DFT (PBEsol) run on Fr1 Pd1 Se2 (Cmcm) finished: average volume per atom = 39.9 Å^3/atom
DFT (r2SCAN) run on BaSrCa2Ge2 (Pmn21) finished: average volume per atom = 32.0 Å^3/atom